Calculated properties

cubic ScNi₄Au [F4̄3m], neutral missing Sc atom, 24-atom cell by PBEsol -> near-Fermi-level density of states (DOS, window half-width ≈ 0.4 eV) 1.268 states/eV per atom
monoclinic Li₃TaO₄ [P2/c], Zn substitutional on Li (site 3 of 3), 1 in 12 by SCAN+rVV10 -> total spin moment per cell 0.999 μB, largest on-site spin moment 0.238 μB
hexagonal PtCuZn₃Sn₂ [P6₃/mmc], Mg substitutional on Sn, 1 in 12 by PBEsol -> near-Fermi-level density of states (DOS, window half-width ≈ 0.4 eV) 0.259 states/eV per atom
ErPt [Pnma], (100) surface, 3.5 Å film by PBEsol+SOC -> net magnetization 1.20 Bohr magnetons per atom